{"compound": "PbSi3C", "space_group": "C2/m", "system": "P = 8 GPa", "method": "rev-vdW-DF2", "density of states within about 0.2 eV of the Fermi level [states/eV per atom]": 0.223}